* Ru3IrO8 in Immm, neutral Ru vacancy, site 4f at 0.25 0.5 0, Ru-rich: r2SCAN meta-GGA ΔEf without atomic relaxation 6.12 eV, total magnetic moment change ΔM -1.5 Bohr magnetons
* delta-hafnium(III) nitride, neutral V(N), at the N-rich extreme: r2SCAN meta-GGA ΔEf without atomic relaxation 3.55 eV
* Co3 W1 in No. 187, neutral V(W), at the W-rich extreme: r2SCAN meta-GGA ΔEf without atomic relaxation 1.00 eV, total magnetic moment change ΔM 0.0 Bohr magnetons
* Ca1 Ge2 Mn2 in No. 139, neutral V(Ge), at the Ge-rich extreme: r2SCAN meta-GGA ΔEf without atomic relaxation 2.23 eV, total magnetic moment change ΔM 0.0 Bohr magnetons
* AgMg2GaS4 in I-42m, neutral S vacancy, S-rich: r2SCAN meta-GGA ΔEf without atomic relaxation 4.29 eV, total magnetic moment change ΔM 0.0 Bohr magnetons
* As3 Cr4 in No. 8, neutral V(Cr), lattice site 2a (0.35 0 0.04), μ_Cr at the Cr-rich limit: r2SCAN meta-GGA ΔEf without atomic relaxation 0.50 eV, total magnetic moment change ΔM 4 Bohr magnetons
* weberite-type Gd3NbO7 in No. 20, neutral V(Nb), at the Nb-rich extreme: r2SCAN meta-GGA ΔEf without atomic relaxation 18.71 eV, total magnetic moment change ΔM 3 Bohr magnetons
* As1 Cr1 Fe1 O3 Sr2 in No. 129, neutral V(Fe), at the Fe-rich extreme: r2SCAN meta-GGA ΔEf without atomic relaxation 0.70 eV
* In3Te4 in R-3m, neutral Te vacancy, site 6c at 0 0 0.13, Te-rich: r2SCAN+rVV10 ΔEf without atomic relaxation 1.91 eV
* SrSn2O3 in Pcca, neutral Sn vacancy, Sn-rich: r2SCAN+rVV10 ΔEf without atomic relaxation 5.74 eV, total magnetic moment change ΔM 2 Bohr magnetons
* diopside (calcium magnesium disilicate), neutral V(Si), at the Si-rich extreme: r2SCAN meta-GGA ΔEf without atomic relaxation 15.84 eV, total magnetic moment change ΔM 2 Bohr magnetons
* cubic double perovskite Ba2CaMoO6, neutral V(Mo), at the Mo-rich extreme: r2SCAN meta-GGA ΔEf without atomic relaxation 17.94 eV, total magnetic moment change ΔM 2 Bohr magnetons
* Ga2 La1 Pd2 in No. 129, neutral V(Ga), Wyckoff position 2c at (0.25, 0.25, 0.88), Ga-rich limit: r2SCAN meta-GGA ΔEf without atomic relaxation 2.12 eV, total magnetic moment change ΔM 0.0 Bohr magnetons
* SrMg2Pt in Cmcm, neutral Pt vacancy, Pt-rich: r2SCAN meta-GGA ΔEf without atomic relaxation 2.89 eV, total magnetic moment change ΔM 0.0 Bohr magnetons
* YCu2Si2 in I4/mmm, neutral Si vacancy, Si-rich: r2SCAN meta-GGA ΔEf without atomic relaxation 2.43 eV, total magnetic moment change ΔM 0.0 Bohr magnetons
* alpha-trizinc divanadate, neutral v(O), 8f site at (0, 0.25, 0.23), O-rich conditions: r2SCAN meta-GGA ΔEf without atomic relaxation 5.26 eV, total magnetic moment change ΔM 0.0 Bohr magnetons
* cubic boron monoarsenide in No. 216, neutral V(B), at the B-rich extreme: r2SCAN meta-GGA ΔEf without atomic relaxation 2.87 eV, total magnetic moment change ΔM 1.2 Bohr magnetons
* pentaniobium trisilicide (Nb5Si3) in No. 193, neutral V(Si), at the Si-rich extreme: r2SCAN meta-GGA ΔEf without atomic relaxation 4.26 eV, total magnetic moment change ΔM 0.0 Bohr magnetons
* L12 TiPt3, neutral V(Ti), at the Ti-rich extreme: r2SCAN meta-GGA ΔEf without atomic relaxation 2.73 eV, total magnetic moment change ΔM 0.0 Bohr magnetons
* Al1 Cr2 in No. 139, neutral V(Cr), at the Cr-rich extreme: r2SCAN meta-GGA ΔEf without atomic relaxation 1.99 eV, total magnetic moment change ΔM 3.3 Bohr magnetons
* BaIn2O4 in P21/c, neutral Ba vacancy, site 4e at 0.08 0.24 0.44, Ba-rich: r2SCAN meta-GGA ΔEf without atomic relaxation 10.06 eV
* Cd2 Na2 Sr1 in No. 139, neutral V(Cd), at the Cd-rich extreme: r2SCAN meta-GGA ΔEf without atomic relaxation 0.57 eV
* Ba2 Bi1 In1 Se5 in No. 36, neutral V(Se), lattice site 4a (0 0.5 0.91), μ_Se at the Se-rich limit: r2SCAN+rVV10 ΔEf without atomic relaxation 3.06 eV, total magnetic moment change ΔM 0.0 Bohr magnetons
* cementite-type tricobalt carbide, neutral V(C), at the C-rich extreme: r2SCAN meta-GGA ΔEf without atomic relaxation -0.44 eV, total magnetic moment change ΔM 2.6 Bohr magnetons
* As1 Ca4 N1 Te1 in No. 63, neutral V(Ca), Wyckoff position 4c at (0, 0.4, 0.25), Ca-rich limit: r2SCAN+rVV10 ΔEf without atomic relaxation 4.47 eV, total magnetic moment change ΔM 0.0 Bohr magnetons
* TiNbN2 in P4/mmm, neutral Ti vacancy, Ti-rich: r2SCAN meta-GGA ΔEf without atomic relaxation 2.67 eV, total magnetic moment change ΔM 0.0 Bohr magnetons
* Te1 Zr3 in No. 86, neutral V(Te), at the Te-rich extreme: r2SCAN meta-GGA ΔEf without atomic relaxation 4.48 eV, total magnetic moment change ΔM 0.0 Bohr magnetons
* LiTCB (LiBC4N4) in No. 215, neutral V(N), at the N-rich extreme: r2SCAN meta-GGA ΔEf without atomic relaxation 5.91 eV, total magnetic moment change ΔM 1 Bohr magnetons
* C18H18ClFeN in No. 2, neutral V(H), H-rich chemical potentials, position 2i, (x, y, z) = (0.25, 0.16, 0.52): r2SCAN+rVV10 ΔEf without atomic relaxation 2.03 eV, total magnetic moment change ΔM 1 Bohr magnetons
* Fe3 N1 Pt1 in No. 221, neutral V(N), at the N-rich extreme: r2SCAN meta-GGA ΔEf without atomic relaxation 1.09 eV, total magnetic moment change ΔM 0.8 Bohr magnetons
* O11 Sr4 Zr4 in No. 6, neutral V(O), lattice site 1a (0.57 0 0.95), μ_O at the O-rich limit: r2SCAN meta-GGA ΔEf without atomic relaxation 6.56 eV, total magnetic moment change ΔM 0.0 Bohr magnetons
* orthorhombic cordierite Mg2Al4Si5O18, neutral V(Mg), at the Mg-rich extreme: r2SCAN meta-GGA ΔEf without atomic relaxation 11.27 eV, total magnetic moment change ΔM 2 Bohr magnetons